According to PBEsol, the band of the rock of CH3 bonded to Si (the highest in wavenumber of 3 such; 3 modes per cell) at the reacting site after the step Si-H* + SiMe3(NMe2) → Si-SiMe3* + HNMe2 on H-passivated Si(100)-2×1 surface made up of H–Si–Si–H dimers (slab model with a cell area of 1.2 nm²) (remark: not checked against measurements; the product may have lower forms) has a per-cell infrared absorption intensity for light polarized normal to the surface of 76 km/mol.
At the HSE06-D3(BJ)//r2SCAN+rVV10 level, the etch reaction ZrF4(s) + 4 CH3OH(g) → Zr(OCH3)4(g) + 4 HF(g) of ZrF₄(s) (C2/c) (remark: only r2SCAN+rVV10 has a lab check's verdict) shows a ΔE_rxn per atom removed (overall reaction) of 4.02 eV.
At the LC-ωPBE-D3(BJ)/SMD//B3LYP-D4 with no outer waters level, the aqueous conversion of [BiF2(OH)(H2O)2] (distorted square pyramidal, singlet) to [BiF2(OH)] (trigonal pyramidal, singlet) (reaction balanced with liquid water) (remark: not checked against measurements) shows a standard Gibbs free energy change at 25 °C of -12.5 kJ/mol.
At the transition-state theory on optB88-vdW//r2SCAN+rVV10 level, the reaction O-[C3H9Si]* + Ru(EtCp)2 → O-Ru(EtCp)* + [C3H9Si]EtCp (Ru(EtCp)2 = bis(ethylcyclopentadienyl)ruthenium) at a full inhibitor layer of (dimethylamino)trimethylsilane (bound by SiMe3(NMe2) + H* → SiC3H9* + C2H7N; 2.8 per nm²), less one molecule per cell, on a-SiO₂ with an OH site density of 4.1 sites/nm² (A = 1.45 nm², P = 10 Pa) (remark: not checked against measurements; a higher saddle may lie on the way; from a constrained structure, not a true saddle; one patch of a glass that a learned potential made; the separated products may be too high; the slab has a lower form; with estimated vibrations) shows a log10 of the net rate per site in s⁻¹ at 150 °C, ignoring competing reactions of -39.1, a log10 of the net rate per site in s⁻¹ at 250 °C, ignoring competing reactions of -31.9 and a log10 of the net rate per site in s⁻¹ at 350 °C, ignoring competing reactions of -27.2.
According to LAK on r2SCAN geometries, a Ga atom (neighbours O at 1.83, 1.84 and 1.89 Å; nearest metal Ga at 2.92 Å; 1.68 Å from the defect) with the most spin in its sphere at an O vacancy (charge +1; the missing O was bonded to 2 Ga and 1 Zn; nearest metals Ga at 1.7 Å, Ga at 1.7 Å, Zn at 2.6 Å, Ga at 3.3 Å and Zn at 3.5 Å) in amorphous multicomponent oxide with In, Ga and Zn cations in a mole ratio of 1:3:2 (remark: not checked against measurements; a learned potential made the glass; the isotropic part lacks core polarization; this form is never the stable one in HSE06) has an A_iso(⁶⁹Ga) of 2084 MHz, a ⁶⁹Ga hyperfine tensor eigenvalue closest to zero of 2005 MHz, a principal ⁶⁹Ga hyperfine coupling constant of intermediate magnitude of 2007 MHz and a ⁶⁹Ga hyperfine principal value (largest in magnitude) of 2241 MHz.
At the rev-vdW-DF2 level, the inner-site Cl_N defect in an isolated MoSi₂N₄ monolayer (remark: such values missed their lab check) shows a trap level Et − Ev (+1/0) of 0.19 eV, a trap depth Ec − Et (+1/0) of 1.58 eV and a (+1/0) charge transition level relative to the vacuum level of -5.39 eV.
According to RPBE//r2SCAN+rVV10, the reaction Cl(g) → Cl(surface) on initially unpassivated palladium (110) surface with chlorine adsorbed to an areal density of 9.3 atoms/nm² (in-plane supercell area: 0.86 nm2) (remark: r2SCAN+rVV10 missed its lab check; a rebuilt layer, which a real surface needn't reach; its electronic state is in doubt; r2SCAN+rVV10's magnetism here may be an artefact) has a coverage-averaged reaction energy, 0 → this coverage of -2.30 eV.
According to r2SCAN, interstitially incorporated Ru in amorphous Y₂Si₂O₇ (charge state +3, averaged over the lowest-energy site in each cell) (remark: this method missed its lab check; a learned potential made the glass) has a nearest-neighbour distance from Ru of 1.96 Å.
According to RPBE//rev-vdW-DF2, C16 copper dialuminide (remark: not checked against measurements) has a Gibbs free energy of formation at 200 °C (harmonic approximation) of -0.153 eV/atom, a Gibbs free energy of formation at 300 °C (harmonic approximation) of -0.153 eV/atom and a Gibbs free energy of formation at 400 °C (harmonic approximation) of -0.153 eV/atom.
At the PBEsol (partly with r2SCAN force constants) + T-matrix and Boltzmann transport level, a silver-on-indium substitution (Ag_In) in zincblende indium monophosphide (q = -2, defect density 1×10²⁰ cm⁻³, without phonon-carrier scattering) (remark: the same calculation in r2SCAN missed its lab check on dopants that give free carriers; the defect's scattering is probably a little low; the change in the bonds probably reaches beyond the atoms calculated) shows a κL at 200 K of 40.4 W/m-K, a κL at 400 K of 21.0 W/m-K and a κL at 600 K of 13.6 W/m-K.
According to B3LYP-D4/C-PCM with no outer waters, aqueous-phase [Ag(CH₂N₅)(H₂O)] (linear, singlet, ligand bound by 1 ring N; ligand, in any protonation state: 5-aminotetrazolate) has a highest harmonic vibrational frequency of 3812 cm⁻¹.
At the PBEsol on HSE06 geometries level, a chromium-on-silicon substitution (Cr_Si) in beta-trisilicon tetranitride (charge -2, spin 2, about Cs symmetry, nucleus: Cr with 4 N at 1.94 to 2.00 Å, part of the defect and with the most spin) (remark: not checked against measurements; the sign means little, as η is near 1) shows a nuclear quadrupole coupling e²qQ/h of ⁵³Cr of 31.0 MHz.
According to r2SCAN on HSE06 geometries, a titanium-on-silicon substitution (Ti_Si) in 4H-carborundum (P6₃mc) (4H, defect at Si(k), charge state -1 with S = 1/2, symmetry close to C1) (remark: not fully relaxed; sensitive to the k-mesh) has a N↑ − N↓ summed over all C atoms of 0.11 electrons, a N↑ − N↓ summed over all Si atoms of 0.18 electrons and a N↑ − N↓ summed over all Ti atoms of 0.72 electrons.
According to rev-vdW-DF2//r2SCAN+rVV10, F₂ adsorbed on the fluorinated wurtzite ZnO(101̄0) surface with a surface F density of 11.9 nm⁻² (coverage 0.75 per nm², reacted: split into 2 × F (on Zn), 1 F-F bond opened) (remark: not checked against measurements; the surface is metastable, as it has a lower form; other products may be lower) has a reactive adsorption energy relative to the gas-phase molecule (negative = exothermic) of -3.02 eV.
According to r2SCAN+rVV10//rev-vdW-DF2, adsorbed N(CH₃)₂ on Si/Ti-terminated Ti₅Si₃(0001) (remark: the same calculation in rev-vdW-DF2 missed its lab check; run without spin, with rev-vdW-DF2's change with spin added; the program warned about an electronic state) has an E_form (ref. CH₄(g), NH₃(g), H₂(g)) of 0.30 eV.
At the ωB97M-V//r2SCAN+rVV10 level, dicobalt hexacarbonyl tert-butylacetylene adsorbed on bare monoclinic ZrO2(-111) (molecular adsorption, coverage 0.75 nm⁻²) (remark: not checked against measurements; at best metastable, as a reacted form is lower in r2SCAN+rVV10) shows an adsorption energy, negative when adsorption is favourable of -1.75 eV.
At the scalar-relativistic r2SCAN level, an isolated system of one neutral germanium atom and one neutral barium atom (lowest electronic state obtained, classical binary collision, repulsive part of the potential only, barium on germanium at rest, incident energy in the lab frame) (remark: not checked against measurements) shows a cross-section for nuclear stopping at an energy of 289 eV of 665 eV Å², a cross-section for nuclear stopping at an energy of 867 eV of 1220 eV Å², a cross-section for nuclear stopping at an energy of 2891 eV of 2250 eV Å² and a cross-section for nuclear stopping at an energy of 8672 eV of 3530 eV Å².
At the LAK + Boltzmann transport with a constant mean free path level, B2 SrCd (DFT-r2SCAN optimised crystal structure) (remark: the same calculation in r2SCAN missed its lab check) shows a 1/(e·abs(mean RH)) at 295 K of 8.13 ×10²² cm⁻³ and a ratio of Hall mobility to mean free path (in nm) at 295 K of 0.563 cm²/Vs.
At the r2SCAN ΔSCF level, an O atom (neighbours In at 2.07 Å (which has 5 O), In at 2.08 Å (4 O), In at 2.19 Å (6 O); 2.3 Å from the defect) at an O vacancy holding one H (charge +1; as H on metal; the missing O was bonded to 2 In and 1 Ga; nearest metals Ga at 1.8 Å, In at 2.2 Å, In at 2.4 Å, Ga at 3.4 Å and Zn at 3.5 Å) in amorphous multicomponent oxide with In, Ga and Zn cations in a mole ratio of 3:1:2 (remark: not checked against measurements; a learned potential made the glass; without the cell's charged background, about 0.2 eV higher per unit of positive charge) shows a ΔBE(O 1s) relative to the O mean in the defect-free film of -0.22 eV.
According to r2SCAN, an O atom (bonded to 3 In; 3.10 Å from the defect) at an O vacancy (charge +2; the missing O was bonded to 4 In; nearest metals In at 2.1 Å, In at 2.2 Å, In at 2.3 Å, In at 2.7 Å and In at 3.5 Å) in amorphous In₂O₃ (a-In₂O₃) (remark: such values missed their lab check; a learned potential made the glass; the structure isn't a minimum in HSE06; includes a lasting rearrangement of the glass) has a C_Q(¹⁷O) of 4.95 MHz and a ηQ of 0.31.
At the r2SCAN+rVV10//rev-vdW-DF2 level, surface-bound CHNH₂ on (210)-oriented HfSi (silicon termination, axial lengths b < c < a) (remark: the same calculation in rev-vdW-DF2 missed its lab check) shows an E_form (ref. CH₄(g), NH₃(g), H₂(g)) of 0.62 eV.
At the r2SCAN+rVV10 level, benzene adsorbed on bare Ge(100), with buckled dimers (p(2×2)) (molecular adsorption, coverage 0.78 nm⁻²) shows a Bader charge on the adsorbate (net, positive for electron loss) of -0.53 e and an adsorption-induced vacuum level shift of -0.33 eV.
At the rev-vdW-DF2 level, the transition state for diffusion of N into the Ir(111) surface (the most weakly bound atom of an adsorbed layer of 10.3 N atoms/nm² (6 per cell), with the others left on the surface, between its most stable site on the surface and that up to 2.15 Å deep) shows a frozen-host vibration frequency of the nitrogen atom for the softer of its two modes transverse to the path of 682 cm⁻¹ and a ν⊥(N) (higher of two modes perpendicular to the path, fixed host) of 882 cm⁻¹.
At the PBE0-D3(BJ)/SMD//B3LYP-D4 level, the aqueous cleavage of the In-N bond of InCl2(H2O)-NH2 (a cluster model of InN) by water (3 further explicit waters, in pure water, hydrolysis) (remark: this method missed its lab check; the metal has fewer neighbors than in many solids, so may react far more easily than its film; the metal may hold too few waters; ωB97M-V's barriers on metals are below measured ones) shows a ΔG‡ at 25 °C (maximum rise in G from the reactants or any prior minimum) of 51.5 kJ/mol and a common logarithm of the transition-state theory (TST) rate per bond per second in pure water at 25 °C of 3.8.
According to harmonic transition-state theory on r2SCAN+rVV10//rev-vdW-DF2, the dissociation of adsorbed C₂H₅ into adsorbed C₂H₄ and H on Rh(111) (remark: the same calculation in rev-vdW-DF2 missed its lab check on barriers; the slab's lower magnetic state isn't used) has a log10 of the forward rate constant in s⁻¹ at 200 °C of 10.0, a log10 of the forward rate constant in s⁻¹ at 300 °C of 10.5, a log10 of the forward rate constant in s⁻¹ at 400 °C of 10.8 and a log10 kb (s⁻¹ per site, unit coverages) at 300 °C of 6.0.
According to B2GP-PLYP-D3(BJ)//ωB97X-D3(BJ), the gas-phase electron-impact ion-pair formation Si₂Cl₆ + e⁻ → SiCl₃⁺ + SiCl₃⁻ + e⁻ (remark: not checked against measurements) has a minimum energy thermochemically required for the reaction at 0 K of 8.29 eV.
At the HSE06 level, Ge_Ga + H near the interface of amorphous HfO₂ on amorphous InGa₃Zn₂O₈ (d_int = 3.3 Å (in a-InGa₃Zn₂O₈, from interface #1)) (remark: one site in one model; includes a wider rearrangement of the stack; not checked against measurements) shows a detachment energy of hydrogen as a free atom when the Fermi level lies at the valence band edge of amorphous InGa₃Zn₂O₈ of 5.63 eV, an E_bind of H (isolated-atom reference, positive = stable against loss of the atom), EF at mid-gap of amorphous InGa₃Zn₂O₈ of 4.20 eV and a binding energy Eb referenced to an isolated H atom, positive for a bound state, for the Fermi level at the conduction band minimum of amorphous InGa₃Zn₂O₈ of 2.77 eV.
According to r2SCAN, the asymmetric 48.9° grain boundary (1 -4 0)/(-10 -2 7) (Σ51) in CsCl-type OsAl (remark: not checked against measurements; a lower structure may exist) has a grain boundary energy (γgb) of 1.58 J m-2.
At the ωB97M-V//ωB97X-D3(BJ) level, the gas-phase dissociative ionization e⁻ + GeMe3(OSiMe3) → GeMe2(OSiMe3)⁺ + CH3 + 2 e⁻ (remark: not checked against measurements) shows a minimum energy thermochemically required for the reaction at 0 K of 9.60 eV.
At the scalar-relativistic Hartree-Fock level, an isolated system of one neutral copper atom and one neutral strontium atom (head-on impact, CM-frame energies, lowest electronic state obtained) (remark: not checked against measurements) shows a r_min(E = 1000 eV) of 0.599 Å and a r_min(E = 3000 eV) of 0.4171 Å.
According to HSE06 ΔSCF, a Si atom (bonded to 3 O at 1.60 to 1.64 Å and 1 Si at 2.38 Å; 1.3 Å from the defect's centre; 2.2 Å into the amorphous SiO2 from the interface) at an O vacancy (charge 0; 2.2 Å into the amorphous SiO2 from the interface) in a stack of SiO2 on Si(111) (remark: atoms' shifts narrowly missed their lab check; one small model of the interface; the frozen core made Si's shifts 12% too large in test molecules) has a XPS binding-energy shift of Si 2p from the same atom's defect-free value of -0.65 eV.
According to CCSD(T)//ωB97X-D3(BJ), the gas-phase dissociative electron attachment e⁻ + SnH3(NHMe) → SnH2(NHMe)⁻ + H (remark: not checked against measurements) has a minimum energy thermochemically required for the reaction at 0 K of 1.20 eV.